Computed values

- ordered Sc₀.₅Al₀.₅N [Cm, monoclinic], Ge incorporated on the Al sublattice (Ge_Al) (site 1 of 2), 1 out of 9: LAK theoretical largest energy gap near the Fermi level 2.618 eV, theoretical HOMO-LUMO gap 0.000 eV
- AlBAs2 [R3m], (11-20) surface, 12.8 Å film: LDA average nearest-neighbor distance ⟨d_NN⟩ 2.138 angstrom, z_max − z_min of the slab's atomic positions 11.97 angstrom, shortest interatomic distance 2.032 angstrom
- (110) Ni₂CoFe surface [P4mm, tetragonal], 3.5-Å-thick slab: PET-OMat-S (machine-learned potential) surface energy σ 2.40 J m⁻²
- MoSTe, P incorporated on the S sublattice (P_S) in a sheet, doped with 8.33% phosphorus: PBEsol out-of-plane distance between the outermost atoms 3.373 angstrom, mean dopant–neighbour distance over the 3 closest atoms 2.397 angstrom, ΔA_atom/A_atom 0.601 %
- NbN [I4₁md, tetragonal], S incorporated on the N sublattice (S_N), 1 out of 18: PBEsol (remark: doubtful: it includes the strain energy of another functional's geometry) ΔE_sub 2.31 eV
- GaBNSb [P3m1]: MS2 (remark: doubtful: it includes the strain energy of another functional's geometry) formation enthalpy 0.10 eV atom⁻¹
- TiTaRu4Al2 [R-3m], (11-20) surface, 4.3 Å film: r²SCAN (remark: doubtful: it includes the strain energy of another functional's geometry) surface energy σ 2.67 J m⁻²
- (001) B31 NiSi surface, 5.6-Å-thick slab: LDA D(E) averaged from about 0.2 eV below to about 0.2 eV above E_F 0.621 states/eV per atom